Relaxed structures from a DFT study of these cases:
- bis(cyclopentadienyl)ruthenium adsorbed on Ru(0001), with a full layer of H in fcc hollows
- the reaction RuCp2 → C10H9Ru* + H* (by C-H scission; RuCp2 = bis(cyclopentadienyl)ruthenium) on Ru(0001), with a full layer of H in fcc hollows
- the reaction RuCp2 → Ru(C5H5)* + C5H5* (RuCp2 = bis(cyclopentadienyl)ruthenium) on Ru(0001), with a full layer of H in fcc hollows

They can include metastable forms and reference structures, such as a clean host or a free molecule. Learned potentials proposed many of the starting structures, and made any amorphous part.

A slab (C10H26Ru65), relaxed in r2SCAN+rVV10 with the first 32 atoms held:
101
Lattice="10.788 0 0 -5.394 9.3427 0 0 0 27.5" pbc="T T F"
Ru 0 1.557 6
Ru 2.697 1.557 6
Ru 5.394 1.557 6
Ru 8.091 1.557 6
Ru -1.348 3.893 6
Ru 1.348 3.893 6
Ru 4.045 3.893 6
Ru 6.743 3.893 6
Ru -2.697 6.228 6
Ru 0 6.228 6
Ru 2.697 6.228 6
Ru 5.394 6.228 6
Ru -4.045 8.564 6
Ru -1.348 8.564 6
Ru 1.348 8.564 6
Ru 4.045 8.564 6
Ru 1.348 0.779 8.126
Ru 4.045 0.779 8.126
Ru 6.743 0.779 8.126
Ru 9.44 0.779 8.126
Ru 0 3.114 8.126
Ru 2.697 3.114 8.126
Ru 5.394 3.114 8.126
Ru 8.091 3.114 8.126
Ru -1.348 5.45 8.126
Ru 1.348 5.45 8.126
Ru 4.045 5.45 8.126
Ru 6.743 5.45 8.126
Ru -2.697 7.786 8.126
Ru 0 7.786 8.126
Ru 2.697 7.786 8.126
Ru 5.394 7.786 8.126
Ru -0.003 1.559 10.237
Ru 2.694 1.56 10.234
Ru 5.391 1.56 10.234
Ru 8.088 1.559 10.234
Ru -1.352 3.895 10.235
Ru 1.346 3.895 10.235
Ru 4.043 3.895 10.234
Ru 6.739 3.894 10.235
Ru -2.701 6.23 10.235
Ru -0.003 6.231 10.236
Ru 2.694 6.23 10.235
Ru 5.391 6.23 10.234
Ru -4.049 8.567 10.237
Ru -1.352 8.567 10.235
Ru 1.345 8.567 10.235
Ru 4.042 8.566 10.236
Ru 1.347 0.78 12.341
Ru 4.042 0.78 12.344
Ru 6.741 0.78 12.344
Ru 9.437 0.78 12.342
Ru -0.002 3.116 12.343
Ru 2.694 3.115 12.344
Ru 5.392 3.116 12.344
Ru 8.09 3.115 12.344
Ru -1.351 5.451 12.344
Ru 1.346 5.452 12.343
Ru 4.044 5.452 12.344
Ru 6.74 5.452 12.344
Ru -2.699 7.787 12.343
Ru -0.002 7.787 12.344
Ru 2.694 7.787 12.343
Ru 5.392 7.787 12.342
H 5.39 0.004 13.379
H 10.785 0.001 13.356
H -1.352 2.344 13.374
H 4.039 2.335 13.38
H 6.743 2.336 13.38
H 1.346 2.35 13.373
H -0.004 4.673 13.379
H 2.697 4.672 13.379
H 5.391 4.676 13.38
H 8.087 4.672 13.379
H -4.042 7.004 13.374
H -1.351 7.008 13.379
H 1.346 7.01 13.38
H 4.034 7.005 13.374
H -2.688 9.339 13.372
H 2.688 9.339 13.374
H 2.119 1.308 15.948
C 9.762 0.137 16.045
C 1.211 0.725 15.984
C -0.121 1.244 16.015
H -0.395 2.288 15.999
H 4.75 7.271 16.045
H -3.429 7.958 15.974
C 5.141 8.277 16.036
C -4.265 8.641 16.003
H 8.685 0.199 16.059
Ru 0.231 0.084 17.823
C 1.284 0.777 19.601
C -0.056 1.27 19.627
H 2.181 1.377 19.574
H -0.35 2.308 19.625
H -3.317 8.026 19.603
C -4.164 8.693 19.616
C 9.849 0.148 19.659
H 8.771 0.189 19.686
H 4.877 7.291 19.672
C 5.25 8.304 19.653

A slab (C10H26Ru65), relaxed in r2SCAN+rVV10 with the first 32 atoms held:
101
Lattice="10.788 0 0 -5.394 9.3427 0 0 0 27.5" pbc="T T F"
Ru 0 1.557 6
Ru 2.697 1.557 6
Ru 5.394 1.557 6
Ru 8.091 1.557 6
Ru -1.348 3.893 6
Ru 1.348 3.893 6
Ru 4.045 3.893 6
Ru 6.743 3.893 6
Ru -2.697 6.228 6
Ru 0 6.228 6
Ru 2.697 6.228 6
Ru 5.394 6.228 6
Ru -4.045 8.564 6
Ru -1.348 8.564 6
Ru 1.348 8.564 6
Ru 4.045 8.564 6
Ru 1.348 0.779 8.126
Ru 4.045 0.779 8.126
Ru 6.743 0.779 8.126
Ru 9.44 0.779 8.126
Ru 0 3.114 8.126
Ru 2.697 3.114 8.126
Ru 5.394 3.114 8.126
Ru 8.091 3.114 8.126
Ru -1.348 5.45 8.126
Ru 1.348 5.45 8.126
Ru 4.045 5.45 8.126
Ru 6.743 5.45 8.126
Ru -2.697 7.786 8.126
Ru 0 7.786 8.126
Ru 2.697 7.786 8.126
Ru 5.394 7.786 8.126
Ru -0.003 1.559 10.235
Ru 2.693 1.559 10.235
Ru 5.391 1.559 10.236
Ru 8.088 1.559 10.235
Ru -1.352 3.895 10.237
Ru 1.345 3.895 10.236
Ru 4.042 3.895 10.235
Ru 6.739 3.895 10.235
Ru -2.701 6.231 10.234
Ru -0.003 6.23 10.236
Ru 2.694 6.23 10.233
Ru 5.391 6.231 10.234
Ru -4.05 8.566 10.234
Ru -1.352 8.566 10.235
Ru 1.346 8.566 10.234
Ru 4.043 8.565 10.234
Ru 1.345 0.781 12.345
Ru 4.043 0.78 12.343
Ru 6.739 0.78 12.344
Ru 9.438 0.781 12.344
Ru -0.002 3.115 12.342
Ru 2.694 3.115 12.344
Ru 5.391 3.115 12.344
Ru 8.088 3.115 12.344
Ru -1.351 5.451 12.342
Ru 1.346 5.451 12.341
Ru 4.042 5.451 12.344
Ru 6.741 5.451 12.344
Ru -2.699 7.786 12.345
Ru -0.003 7.788 12.343
Ru 2.694 7.786 12.343
Ru 5.391 7.786 12.344
H -0.003 0.004 13.38
H 2.693 0 13.379
H 5.391 -0.001 13.38
H 1.356 2.333 13.375
H 4.04 2.337 13.38
H 6.739 2.337 13.381
H 9.43 2.33 13.374
H -0.001 4.674 13.356
H 2.701 4.669 13.374
H 5.39 4.673 13.379
H 8.079 4.67 13.374
H -4.045 7.007 13.38
H -1.35 7.021 13.374
H 1.346 7.016 13.372
H 4.041 7.008 13.38
H 2.695 9.341 13.377
H 8.709 3.5 15.935
H 0.403 2.436 16.006
C 0.162 3.488 16.015
C -1.152 4.051 15.983
C -1.022 5.475 15.992
C 0.371 5.792 16.039
H -1.833 6.187 15.965
H 0.796 6.784 16.047
H 2.178 4.465 16.072
C 1.103 4.563 16.053
Ru -0.164 4.662 17.823
H 0.259 2.406 19.631
C 0.032 3.461 19.63
H 8.582 3.497 19.56
C -1.274 4.039 19.592
C -1.128 5.46 19.607
H -1.931 6.18 19.589
H 2.057 4.413 19.705
C 0.985 4.524 19.668
C 0.268 5.76 19.654
H 0.704 6.746 19.678

A slab (C10H26Ru65), relaxed in r2SCAN+rVV10 with the first 32 atoms held:
101
Lattice="10.788 0 0 -5.394 9.3427 0 0 0 27.5" pbc="T T F"
Ru 0 1.557 6
Ru 2.697 1.557 6
Ru 5.394 1.557 6
Ru 8.091 1.557 6
Ru -1.348 3.893 6
Ru 1.348 3.893 6
Ru 4.045 3.893 6
Ru 6.743 3.893 6
Ru -2.697 6.228 6
Ru 0 6.228 6
Ru 2.697 6.228 6
Ru 5.394 6.228 6
Ru -4.045 8.564 6
Ru -1.348 8.564 6
Ru 1.348 8.564 6
Ru 4.045 8.564 6
Ru 1.348 0.779 8.126
Ru 4.045 0.779 8.126
Ru 6.743 0.779 8.126
Ru 9.44 0.779 8.126
Ru 0 3.114 8.126
Ru 2.697 3.114 8.126
Ru 5.394 3.114 8.126
Ru 8.091 3.114 8.126
Ru -1.348 5.45 8.126
Ru 1.348 5.45 8.126
Ru 4.045 5.45 8.126
Ru 6.743 5.45 8.126
Ru -2.697 7.786 8.126
Ru 0 7.786 8.126
Ru 2.697 7.786 8.126
Ru 5.394 7.786 8.126
Ru -0.003 1.559 10.235
Ru 2.694 1.559 10.235
Ru 5.391 1.559 10.236
Ru 8.088 1.559 10.236
Ru -1.352 3.895 10.234
Ru 1.345 3.895 10.237
Ru 4.043 3.895 10.234
Ru 6.739 3.895 10.234
Ru -2.701 6.231 10.235
Ru -0.003 6.231 10.235
Ru 2.694 6.23 10.235
Ru 5.391 6.231 10.234
Ru -4.049 8.566 10.235
Ru -1.352 8.566 10.234
Ru 1.345 8.566 10.236
Ru 4.043 8.566 10.235
Ru 1.346 0.78 12.343
Ru 4.043 0.78 12.344
Ru 6.74 0.78 12.344
Ru 9.438 0.78 12.344
Ru -0.003 3.116 12.341
Ru 2.695 3.115 12.34
Ru 5.391 3.116 12.344
Ru 8.09 3.116 12.344
Ru -1.35 5.451 12.344
Ru 1.346 5.452 12.342
Ru 4.043 5.451 12.343
Ru 6.74 5.451 12.344
Ru -2.7 7.787 12.344
Ru -0.002 7.786 12.345
Ru 2.694 7.786 12.344
Ru 5.392 7.787 12.344
H -0.003 0.005 13.381
H 2.696 0.005 13.381
H 5.39 0.001 13.379
H 8.09 0.001 13.379
H 1.345 2.336 13.359
H 4.053 2.33 13.374
H 6.74 2.34 13.379
H 9.429 2.331 13.376
H -2.696 4.671 13.381
H -0.007 4.675 13.366
H 2.701 4.677 13.364
H 5.387 4.671 13.381
H -1.349 7.006 13.38
H 1.346 7.014 13.381
H 4.042 7.006 13.38
H 6.74 7.009 13.379
H 1.502 1.252 16.019
C 1.448 2.33 16.046
H 3.603 2.948 16
C 2.561 3.228 16.032
H 2.641 5.468 16.045
H -0.758 2.726 16.079
C 0.251 3.111 16.074
C 0.624 4.491 16.084
C 2.051 4.564 16.058
H -0.054 5.331 16.094
Ru 1.422 3.524 17.865
H 1.457 1.207 19.645
H 3.64 2.79 19.619
C 2.614 3.125 19.645
C 1.458 2.286 19.659
H -0.723 2.794 19.711
C 0.304 3.126 19.693
C 0.746 4.484 19.701
C 2.174 4.483 19.671
H 0.113 5.358 19.726
H 2.809 5.356 19.669

A slab (C10H26Ru65), relaxed in r2SCAN+rVV10 with the first 32 atoms held:
101
Lattice="10.788 0 0 -5.394 9.3427 0 0 0 27.5" pbc="T T F"
Ru 0 1.557 6
Ru 2.697 1.557 6
Ru 5.394 1.557 6
Ru 8.091 1.557 6
Ru -1.348 3.893 6
Ru 1.348 3.893 6
Ru 4.045 3.893 6
Ru 6.743 3.893 6
Ru -2.697 6.228 6
Ru 0 6.228 6
Ru 2.697 6.228 6
Ru 5.394 6.228 6
Ru -4.045 8.564 6
Ru -1.348 8.564 6
Ru 1.348 8.564 6
Ru 4.045 8.564 6
Ru 1.348 0.779 8.126
Ru 4.045 0.779 8.126
Ru 6.743 0.779 8.126
Ru 9.44 0.779 8.126
Ru 0 3.114 8.126
Ru 2.697 3.114 8.126
Ru 5.394 3.114 8.126
Ru 8.091 3.114 8.126
Ru -1.348 5.45 8.126
Ru 1.348 5.45 8.126
Ru 4.045 5.45 8.126
Ru 6.743 5.45 8.126
Ru -2.697 7.786 8.126
Ru 0 7.786 8.126
Ru 2.697 7.786 8.126
Ru 5.394 7.786 8.126
Ru -0.003 1.559 10.236
Ru 2.694 1.559 10.235
Ru 5.391 1.559 10.235
Ru 8.088 1.559 10.235
Ru -1.352 3.895 10.236
Ru 1.345 3.895 10.235
Ru 4.042 3.895 10.234
Ru 6.739 3.895 10.235
Ru -2.7 6.23 10.235
Ru -0.003 6.231 10.236
Ru 2.693 6.23 10.235
Ru 5.39 6.23 10.235
Ru -4.048 8.567 10.234
Ru -1.352 8.566 10.235
Ru 1.345 8.566 10.235
Ru 4.042 8.567 10.235
Ru 1.347 0.78 12.344
Ru 4.043 0.778 12.343
Ru 6.741 0.78 12.345
Ru 9.436 0.781 12.344
Ru -0.002 3.116 12.344
Ru 2.694 3.116 12.343
Ru 5.393 3.116 12.341
Ru 8.089 3.115 12.344
Ru 4.044 5.45 12.344
Ru -1.35 5.452 12.344
Ru 1.347 5.451 12.345
Ru 6.74 5.452 12.342
Ru -2.699 7.787 12.344
Ru -0.003 7.788 12.344
Ru 2.694 7.788 12.342
Ru 5.393 7.788 12.34
H -0.003 0.007 13.374
H 2.694 0.001 13.38
H 5.392 0.003 13.38
H 8.09 0.001 13.382
H 1.349 2.337 13.38
H 4.04 2.332 13.368
H 6.74 2.336 13.379
H 9.436 2.338 13.38
H -2.696 4.673 13.375
H -0.001 4.674 13.38
H 2.693 4.672 13.382
H 5.387 4.678 13.371
H -4.044 7.005 13.375
H -1.351 7.009 13.379
H 1.345 7.007 13.377
H 4.046 7.007 13.362
H 4.132 3.432 15.43
H 6.695 4.283 15.389
H 5.46 7.774 15.35
H 2.903 6.911 15.467
C 4.9 7.565 16.249
C 4.742 3.653 16.292
C 6.097 4.107 16.27
C 3.547 7.109 16.311
Ru 4.849 5.619 17.238
C 6.527 4.279 17.621
C 5.381 7.704 17.586
C 4.336 3.543 17.657
C 3.194 6.964 17.687
H 7.504 4.61 17.936
H -4.42 8.033 17.872
H 3.367 3.223 18.005
H 2.237 6.636 18.063
C 5.439 3.93 18.478
C 4.327 7.331 18.475
H 5.449 3.955 19.557
H 4.377 7.328 19.553

A slab (C10H26Ru65), relaxed in r2SCAN+rVV10 with the first 32 atoms held:
101
Lattice="10.788 0 0 -5.394 9.3427 0 0 0 27.5" pbc="T T F"
Ru 0 1.557 6
Ru 2.697 1.557 6
Ru 5.394 1.557 6
Ru 8.091 1.557 6
Ru -1.348 3.893 6
Ru 1.348 3.893 6
Ru 4.045 3.893 6
Ru 6.743 3.893 6
Ru -2.697 6.228 6
Ru 0 6.228 6
Ru 2.697 6.228 6
Ru 5.394 6.228 6
Ru -4.045 8.564 6
Ru -1.348 8.564 6
Ru 1.348 8.564 6
Ru 4.045 8.564 6
Ru 1.348 0.779 8.126
Ru 4.045 0.779 8.126
Ru 6.743 0.779 8.126
Ru 9.44 0.779 8.126
Ru 0 3.114 8.126
Ru 2.697 3.114 8.126
Ru 5.394 3.114 8.126
Ru 8.091 3.114 8.126
Ru -1.348 5.45 8.126
Ru 1.348 5.45 8.126
Ru 4.045 5.45 8.126
Ru 6.743 5.45 8.126
Ru -2.697 7.786 8.126
Ru 0 7.786 8.126
Ru 2.697 7.786 8.126
Ru 5.394 7.786 8.126
Ru -0.004 1.559 10.234
Ru 2.693 1.559 10.237
Ru 5.391 1.559 10.234
Ru 8.088 1.56 10.234
Ru -1.353 3.895 10.234
Ru 1.345 3.895 10.235
Ru 4.043 3.894 10.235
Ru 6.74 3.894 10.235
Ru -2.7 6.23 10.234
Ru -0.004 6.23 10.235
Ru 2.693 6.231 10.236
Ru 5.391 6.23 10.234
Ru -4.049 8.566 10.237
Ru -1.352 8.567 10.236
Ru 1.345 8.567 10.235
Ru 4.042 8.567 10.235
Ru 1.346 0.78 12.342
Ru 4.043 0.78 12.343
Ru 6.739 0.78 12.345
Ru 9.438 0.78 12.345
Ru -0.002 3.115 12.344
Ru 2.694 3.116 12.343
Ru 5.39 3.114 12.345
Ru 8.088 3.115 12.344
Ru -1.352 5.452 12.344
Ru 1.346 5.451 12.344
Ru 4.043 5.451 12.343
Ru 6.741 5.452 12.344
Ru -2.7 7.787 12.341
Ru -0.002 7.787 12.343
Ru 2.694 7.787 12.343
Ru 5.391 7.787 12.343
H 2.696 0.002 13.355
H 8.089 0.004 13.379
H -1.348 2.335 13.38
H 1.343 2.349 13.372
H 4.045 2.346 13.375
H 6.736 2.335 13.382
H -2.7 4.675 13.379
H -0.004 4.671 13.378
H 2.694 4.674 13.379
H 5.393 4.671 13.379
H -1.344 7.005 13.374
H 1.346 7.008 13.379
H 4.043 7.008 13.378
H 6.735 7.005 13.374
H 0.006 9.337 13.375
H 5.38 9.336 13.373
C 3.768 0.539 16.022
C 1.457 0.618 15.982
H 4.805 0.839 16.024
H 0.443 0.986 15.951
C 2.642 1.418 15.993
H 2.679 2.497 15.962
H -1.508 7.644 16.049
H -4.207 7.736 16.006
C -2.114 8.538 16.037
C -3.543 8.587 16.014
Ru 2.567 0.23 17.816
C 3.712 0.533 19.647
C 1.409 0.722 19.595
H 0.414 1.137 19.568
C 2.629 1.464 19.611
H 2.717 2.539 19.601
H -4.36 7.857 19.615
C -3.657 8.674 19.619
H 4.761 0.781 19.669
H -1.673 7.636 19.677
C -2.233 8.558 19.652

A slab (C10H26Ru65), relaxed in r2SCAN+rVV10 with the first 32 atoms held:
101
Lattice="10.788 0 0 -5.394 9.3427 0 0 0 27.5" pbc="T T F"
Ru 0 1.557 6
Ru 2.697 1.557 6
Ru 5.394 1.557 6
Ru 8.091 1.557 6
Ru -1.348 3.893 6
Ru 1.348 3.893 6
Ru 4.045 3.893 6
Ru 6.743 3.893 6
Ru -2.697 6.228 6
Ru 0 6.228 6
Ru 2.697 6.228 6
Ru 5.394 6.228 6
Ru -4.045 8.564 6
Ru -1.348 8.564 6
Ru 1.348 8.564 6
Ru 4.045 8.564 6
Ru 1.348 0.779 8.126
Ru 4.045 0.779 8.126
Ru 6.743 0.779 8.126
Ru 9.44 0.779 8.126
Ru 0 3.114 8.126
Ru 2.697 3.114 8.126
Ru 5.394 3.114 8.126
Ru 8.091 3.114 8.126
Ru -1.348 5.45 8.126
Ru 1.348 5.45 8.126
Ru 4.045 5.45 8.126
Ru 6.743 5.45 8.126
Ru -2.697 7.786 8.126
Ru 0 7.786 8.126
Ru 2.697 7.786 8.126
Ru 5.394 7.786 8.126
Ru -0.001 1.558 10.229
Ru 2.694 1.553 10.235
Ru 5.39 1.558 10.23
Ru 8.088 1.559 10.227
Ru -1.351 3.898 10.233
Ru 1.347 3.895 10.232
Ru 4.042 3.895 10.232
Ru 6.74 3.896 10.23
Ru -2.698 6.243 10.243
Ru -0.009 6.234 10.235
Ru 2.694 6.229 10.232
Ru 5.397 6.233 10.235
Ru -4.038 8.56 10.239
Ru -1.361 8.558 10.243
Ru 1.343 8.564 10.233
Ru 4.044 8.564 10.229
Ru 1.334 0.801 12.33
Ru 4.058 0.799 12.327
Ru 6.741 0.783 12.334
Ru 9.432 0.783 12.331
Ru -0.002 3.116 12.341
Ru 2.695 3.119 12.341
Ru 5.395 3.114 12.341
Ru 8.087 3.113 12.334
Ru -1.338 5.434 12.336
Ru 4.041 5.45 12.341
Ru 6.731 5.43 12.327
Ru 1.349 5.45 12.339
Ru 0.019 7.785 12.336
Ru 2.695 7.787 12.341
Ru 5.368 7.787 12.33
Ru -2.693 7.783 12.666
H 2.697 0.125 13.321
H 6.635 6.944 13.322
H 8.089 0.006 13.374
H 10.777 0.006 13.356
H 1.345 2.345 13.382
H 4.046 2.345 13.378
H 6.745 2.336 13.379
H 9.432 2.335 13.374
H -2.696 4.673 13.371
H 0.001 4.661 13.381
H 2.698 4.671 13.379
H 5.386 4.667 13.378
H -1.237 6.943 13.371
H 1.358 7.013 13.382
H 4.035 7.005 13.381
H -0.002 9.341 13.372
C -2.644 7.757 14.756
H -4.312 8.709 14.85
H 3.852 0.29 15.313
H 7.094 5.851 15.312
H -0.078 1.556 15.438
H 3.993 8.554 15.453
C -3.121 6.708 15.635
C -1.986 8.703 15.636
C -0.09 0.85 16.255
C 4.596 8.937 16.263
Ru -4.028 8.544 16.413
C -2.666 6.947 16.962
C -1.959 8.189 16.962
C 0.586 0.981 17.494
C 4.841 8.304 17.508
H 1.211 1.809 17.79
H -2.843 6.31 17.817
H 4.459 7.344 17.816
H -1.502 8.666 17.817
C -5.086 9.155 18.265
H -4.686 8.936 19.244

A slab (C10H26Ru65), relaxed in r2SCAN+rVV10 with the first 32 atoms held:
101
Lattice="10.788 0 0 -5.394 9.3427 0 0 0 27.5" pbc="T T F"
Ru 0 1.557 6
Ru 2.697 1.557 6
Ru 5.394 1.557 6
Ru 8.091 1.557 6
Ru -1.348 3.893 6
Ru 1.348 3.893 6
Ru 4.045 3.893 6
Ru 6.743 3.893 6
Ru -2.697 6.228 6
Ru 0 6.228 6
Ru 2.697 6.228 6
Ru 5.394 6.228 6
Ru -4.045 8.564 6
Ru -1.348 8.564 6
Ru 1.348 8.564 6
Ru 4.045 8.564 6
Ru 1.348 0.779 8.126
Ru 4.045 0.779 8.126
Ru 6.743 0.779 8.126
Ru 9.44 0.779 8.126
Ru 0 3.114 8.126
Ru 2.697 3.114 8.126
Ru 5.394 3.114 8.126
Ru 8.091 3.114 8.126
Ru -1.348 5.45 8.126
Ru 1.348 5.45 8.126
Ru 4.045 5.45 8.126
Ru 6.743 5.45 8.126
Ru -2.697 7.786 8.126
Ru 0 7.786 8.126
Ru 2.697 7.786 8.126
Ru 5.394 7.786 8.126
Ru 0.005 1.559 10.246
Ru 5.388 1.565 10.231
Ru 8.085 1.556 10.246
Ru -1.349 3.898 10.237
Ru 6.735 3.895 10.233
Ru -2.701 6.229 10.219
Ru 0.002 6.231 10.24
Ru 2.697 6.224 10.243
Ru 5.388 6.229 10.229
Ru -4.053 8.567 10.228
Ru -1.35 8.564 10.202
Ru 1.349 8.563 10.233
Ru 4.042 8.562 10.235
Ru 2.693 1.571 10.257
Ru 1.354 3.891 10.257
Ru 4.034 3.894 10.252
Ru 4.056 0.744 12.32
Ru 1.324 0.764 12.332
Ru 6.749 0.784 12.326
Ru 9.434 0.779 12.347
Ru -0.033 3.111 12.337
Ru 5.423 3.114 12.322
Ru 8.087 3.117 12.344
Ru -1.355 5.434 12.323
Ru 6.742 5.447 12.333
Ru 1.342 5.463 12.347
Ru 4.048 5.467 12.348
Ru -2.696 7.783 12.31
Ru -0.012 7.794 12.335
Ru 2.693 7.795 12.344
Ru 5.389 7.794 12.34
Ru 2.69 3.133 12.524
H 1.26 2.287 13.325
H 4.11 2.255 13.287
H 5.437 4.697 13.345
H 2.697 4.795 13.326
H 6.742 2.339 13.385
H 9.428 2.331 13.388
H -0.037 4.685 13.356
H 8.074 4.691 13.386
H 1.331 7.039 13.367
H 4.049 7.033 13.377
H 6.744 7.001 13.354
H 2.69 9.335 13.387
H 5.385 9.322 13.394
H 2.722 0.056 13.627
H -1.351 7.054 13.592
H -0.103 9.323 13.675
Ru -1.424 8.542 14.55
H 2.65 2.082 15.034
C 2.725 3.161 14.967
H 4.943 3.447 15.226
H 0.594 3.775 15.351
C 3.946 3.847 15.351
C 1.644 4.023 15.417
C 3.618 5.068 15.888
C 2.187 5.173 15.935
H 4.314 5.827 16.219
H -0.665 6.229 16.152
H -3.253 6.974 16.215
H 1.642 6.025 16.317
C -1.028 7.238 16.27
C -2.402 7.633 16.301
C -0.227 8.413 16.386
H 0.851 8.451 16.376
C -2.446 9.051 16.44
C 4.289 0.196 16.492
H 2.053 0.31 16.487
H 4.583 1.23 16.596
